rev-vdW-DF2 gives the reaction CHC* → C2* + H* on Al/Cu-terminated η2-CuAl(001) (axes b < c < a) (remark: not checked against measurements) a ΔE of reaction with adsorbates at infinite separation of 0.29 eV. DFT (r2SCAN) gives a Ga atom (bonded to 5 O; 3.36 Å from the defect) at an O vacancy holding one H (charge +1; as H on metal; the missing O was bonded to 2 In and 1 Ga; nearest metals Ga at 1.9 Å, In at 2.3 Å, In at 2.6 Å, In at 3.2 Å and In at 3.4 Å) in amorphous In-Ga oxide (In:Ga = 2:1) (remark: such values missed their lab check; a learned potential made the glass) a ⁷¹Ga C_Q of -12.4 MHz and a quadrupole asymmetry parameter η of 0.68. hybrid DFT (HSE06) predicts that silicon incorporated on the oxygen sublattice in wurtzite zinc monoxide (remark: an unsure finite-size correction; the host's gap may be too narrow) has a transition level (6+/4+) above Ev of 0.50 eV and a transition level (6+/4+) below Ec of 2.04 eV. r2SCAN+rVV10 gives a rutile TiO2 supercell (8 formula units) containing 1 oxygen vacancy and 1 Mg substituting for Ti (most stable configuration found, (110)-oriented film coherently strained on SnO2, P1 symmetry, ideal rutile axes with a ≤ b) (remark: not checked against measurements; for one orientation of the dopants; the film keeps a shear from its dopants' order) a cell length a of 4.585 Å, a lattice constant b of 4.603 Å and a unit cell parameter c of 3.201 Å. HSE06-D3(BJ)//r2SCAN+rVV10 predicts that the reaction SiH2I2(g) → SiH2I* + I* (dissociative adsorption) at neighbouring atoms of two dimers in one row (bare Si and bare Si) on otherwise hydrogen-covered silicon (001)-(2×1) surface (cell cross-section 2.36 nm² parallel to the surface) (remark: r2SCAN+rVV10 missed its lab check on barriers; a barrierless path may exist) has an activation barrier from the adsorbed state of -0.02 eV, an apparent barrier referenced to separated reactants of -0.85 eV, a reverse barrier of 2.35 eV and an overall energy barrier (largest rise from any state to a later one) of 0.00 eV. LAK on r2SCAN geometries predicts that an O atom (bonded to 4 In; 3.91 Å from the defect) at interstitial H (charge +1; as a hydroxyl; nearest metals In at 2.6 Å, In at 2.7 Å, In at 2.8 Å, In at 2.9 Å and In at 3.0 Å) in amorphous oxide of In and Zn in the atomic ratio 2:1 (remark: such values missed their lab check; a learned potential made the glass) has a ¹⁷O quadrupolar coupling constant C_Q of 1.75 MHz. HSE06 (relaxed in HSE06) predicts that interstitial O2 in amorphous Ga-Zn-O (Ga:Zn = 1:1) (located by a void, where at net charge 0 it sits as triplet molecular O2, one end forming a 2.33 Å Zn–O bond and the other O free of metal bonds) (remark: a learned potential made the glass; not checked against measurements, and a related check on crystals missed; one site in one model) has an acceptor level (0/-) below Ec of 1.39 eV. LAK + defect scattering theory gives interstitial C next to a vacancy of V in Al3V in I4/mmm (D022 structure) (remark: not checked against measurements; only the initial slope, as a whole at.% may add far less; may not be converged with the cell's size; probably only metastable against splitting into two defects) an isotropic average of the dilute-limit defect resistivity per at.% of 886 μΩ cm per at.%.